* rhombohedral Ba2 La1 O6 Ta1 (space group R3̄), uniaxial strain ∥ [11̄00]: +1.6%: r2SCAN-L (remark: doubtful: the cells may differ in a second way, such as a distortion that only some of them made, so their differences needn't come from the stated change) uniaxial stress, positive in tension 1.772 GPa